Simulation summary

DFT-r2SCAN gives a (201̄) slab of Ba₃Sn₂N₂ in P2₁/m a surface formation energy of 0.50 J m-2.

r2SCAN with independent particles and HSE06's gap, at long wavelengths gives K₂Zn₃Se₄ in Ibam a long-wavelength birefringence in the independent-particle approximation of 0.049 and an independent-particle refractive index in the long-wavelength limit of 2.23.